First-principles data

Formula	System	Functional	Remark	Reaction energy for Al doping from corundum with monoclinic ZrO<sub>2</sub> as the by-product [eV per Al]
freestanding (111)-oriented ZrO<sub>2</sub> thin film 6 cation layers thick, cut from the ferroelectric orthorhombic Pca2_1 phase	polar axis c, 1×2 cell, with 2 × (OH⁻ added on the positive face and H⁺ added on the negative face), doped with 2 Al for Zr and 1 O vacancy per 92 Å² cell, dopants in the outermost cation layer at the polarization's negative face	r²SCAN+rVV10	not checked against measurements; includes a lasting rearrangement of the host	0.585